Simulation summary

| Crystal | System | Theory | Remark | Outward kinetic energy of the emitted zinc atom far from the surface, estimated for a recoil of 11.18 eV [eV] | Outward kinetic energy of the emitted zinc atom far from the surface, estimated for a recoil of 12.2 eV [eV] | Outward kinetic energy of the emitted zinc atom far from the surface, estimated for a recoil of 14.52 eV [eV] |
|---|---|---|---|---|---|---|
| bare (10-10) surface of wurtzite ZnO | recoil ejection of Zn from the surface, kick 50° from the outward normal at a random open azimuth to the Zn atom, which has 3 Zn-O bonds to the surface and lies 0.34 Å below the highest atom, 1.34 nm² cell at 0 K | r2SCAN molecular dynamics | not checked against measurements | 0.44 | 1.17 | 2.55 |